Simulation summary

HSE06 at r²SCAN's lattice run on AlN (aluminium nitride), carbon-gallium pair (C_{N}–Ga_{Al}), -1 charge state, C_3v configuration finished: mean C–Al distance (defect C to 3 Al neighbours) = 1.889 Å
r²SCAN run on AlAs (aluminium arsenide), carbon-vacancy pair (C_{As}–V_{As}), Cs-symmetric defect, net charge 0 (remark: the defect has a further local mode, which wasn't calculated) finished: mean C–Al distance over 3 neighbors of the defect C atom in a 64-site cell with one k-point = 2.010 Å, net spin magnetic moment = 0 μB